Calculated properties

Within r²SCAN, HfZr2Ti6CN2 [Cm] is found to have an avg. distance from Zr to its 2 NNs of 2.338 Å and an avg. distance from Hf to its 2 NNs of 2.309 Å.